First-principles data

Q: What does r2SCAN meta-GGA give for the (10-10) surface of nickeline (NiAs) in P63/mmc (6.2 Å film)?
A: The workfunction is 5.1 eV.

Q: What does revTPSS give for a (0001)-oriented trigonal Te surface in P3₁21, no. 152 (thickness t = 10.0 Å) (remark: doubtful)?
A: The workfunction is 4.5 eV.
Measurements on Te (A8, P3121) find a work function of 4.73 eV (thermionic).

Q: What does DFT-LDA give for a two-dimensional (2D) nanosheet of Br1 In2 P1 in Pmn2₁, no. 31 (layer count 2)?
A: The cleaving energy is 0.2 J/m^2.

Q: What does PBE+rVV10L give for As4 Li1 Na1 Sn4 in P2/m, no. 10?
A: The average DOS within approximately ±0.4 eV of the Fermi level is 0.296 states/eV per atom.

Task: estimate the RPBE result for a (0 1 0)-oriented pyrite PdSe₂ surface (thickness t = 12.5 Å).
Answer: average DOS within approximately ±0.2 eV of the Fermi level 0.461 states/eV per atom

Task: estimate the DFT-LDA result for Pb3 Si5 in R3m, no. 160.
Answer: average DOS within approximately ±0.2 eV of the Fermi level 0.090 states/eV per atom

Q: What does DFT (PBEsol) give for a (0 0 1)-oriented Na3 S4 Sb1 surface in I4̄3m, no. 217 (thickness t = 17.8 Å)?
A: The ionization potential is 6.1 eV.

Q: What does DFT (PBEsol) give for a Sn_I× center in Cs₂SnI₆ double perovskite (36-atom simulation cell) (remark: doubtful)?
A: The total spin magnetic moment of the cell is 0.009 Bohr magnetons and the maximum local spin moment is 0.001 Bohr magnetons.